{"compound": "Fr3HCl2", "space_group": "P-3m1, #164", "system": "point defect Rb_Fr (next to 3 Cl and 3 H), 1 in 12", "method": "HSE06", "remark": "doubtful: it includes the strain energy of another functional's geometry", "ΔE_sub [eV]": -0.06}
{"compound": "HfIn2 intermetallic", "space_group": "Cmmm, #65", "system": "(010) slab, 20.2 Å film", "method": "PBEsol", "surface energy σ [J/m2]": 1.28}
{"compound": "D022 Al3Nb", "system": "(100) slab, 5.7 Å film", "method": "SevenNet-0 (machine-learned potential)", "surface energy σ [J/m2]": 1.50}
{"compound": "ZnAg2SiO4", "space_group": "Pc, #7", "system": "point defect Rh_Zn, 1 in 4", "method": "MACE-MPA-0 (machine-learned potential)", "ΔE_sub [eV]": 3.70}
{"compound": "Cr2TeO6", "system": "(001) film, about 9 Å thick", "method": "rMGGAC", "magnetization M [μB per atom]": 0.44}
{"compound": "half-Heusler CdNaAs", "system": "(110) slab, 4.6 Å film", "method": "PBEsol", "CBM depth below vacuum [eV]": 2.82}
{"compound": "Te2BiAsCl2", "space_group": "Cm, #8", "method": "HSE06+D3", "volume [Å3/atom]": 30.7}
{"compound": "La2Cu2O5", "space_group": "Pbam", "method": "AM05", "D(E) averaged from about 0.4 eV below to about 0.4 eV above EF [states/eV per atom]": 0.251}
{"compound": "Pd2AgSb (palladium silver antimonide)", "space_group": "Fm-3m, #225", "system": "(110) slab, 6.8 Å film", "method": "AM05", "remark": "doubtful: it includes the strain energy of another functional's geometry", "surface energy σ [J/m2]": 1.05}
{"compound": "Ba2SrMg intermetallic", "space_group": "P4mm, #99", "system": "(110) slab, 6.0 Å film", "method": "r2SCAN", "D(E) averaged from about 0.2 eV below to about 0.2 eV above EF [states/eV per atom]": 1.282}
{"compound": "TaSiC2", "space_group": "R3m, #160", "method": "r2SCAN", "lattice parameter along the a axis [Å]": 3.213, "length of lattice vector c [Å]": 65.78}
{"compound": "SrMgZnGa2", "space_group": "I-4m2", "method": "r2SCAN", "D(E) averaged from about 0.4 eV below to about 0.4 eV above EF [states/eV per atom]": 0.386}